{"compound": "monolayer MoS₂ with 5.7 O per nm² added", "system": "recoil ejection of SO2 from the surface, kick along the outward normal to the group SO2 as a whole, which has 2 S-O and 1 S-Mo bonds to the surface and whose S lies 1.18 Å below the highest atom, 1.40 nm² cell at 0 K", "method": "r2SCAN molecular dynamics", "remark": "not checked against measurements; may be off, as the trajectory didn't conserve energy well; the threshold for a recoil of one of its atoms alone could be quite different", "recoil energy threshold for removal of S as SMoO₆ [eV]": 3.25}
{"compound": "(1̄11) surface of monoclinic HfO₂, originally clean, then Cl-substituted (O replaced by 2 Cl, 3.1 per nm²)", "system": "recoil ejection of Hf from the surface, kick along the outward normal to the Hf atom, which has 4 Hf-O and 2 Hf-Cl bonds to the surface and lies 2.33 Å below the highest atom, 1.31 nm² cell at 0 K", "method": "r2SCAN molecular dynamics", "remark": "not checked against measurements; may be off, as the trajectory didn't conserve energy well; it probably has to squeeze past another atom", "recoil energy threshold for removal of Hf as HfCl₂O [eV]": 21.6}
{"compound": "bare β-Si3N4(10-10)", "system": "recoil ejection of N from the surface, kick along the outward normal to the N atom, which has 3 N-Si bonds to the surface and lies 0.02 Å below the highest atom, 1.32 nm² cell at 0 K", "method": "r2SCAN molecular dynamics", "remark": "not checked against measurements", "energy threshold for recoil-induced ejection (E_thr) [eV]": 13.0, "recoil-threshold to frozen-atom-removal energy ratio": 1.33}
{"compound": "(100)-oriented TiN with 5.6 × 10¹⁴ oxygen atoms/cm² added to its bare surface", "system": "recoil ejection of TiO2 from the surface, kick along the outward normal to the group TiO2 as a whole with ligands that it shared with its neighbours, which has 2 Ti-N and 2 O-Ti bonds to the surface and whose Ti lies 1.04 Å below the highest atom, 0.71 nm² cell at 0 K", "method": "r2SCAN molecular dynamics", "remark": "not checked against measurements; the threshold for a recoil of one of its atoms alone could be quite different", "energy threshold for recoil-induced ejection (E_thr) [eV]": 16.3, "recoil-threshold to frozen-atom-removal energy ratio": 1.37}